Compound	Space group	System	Method	Shortest Co–C bond length, q = -2 [Å]	off-centre displacement of the Co atom at charge -2 [Å]
C	No. 227	substitutional Co impurity (CoC)	DD-RSH-CAM	1.78	0.00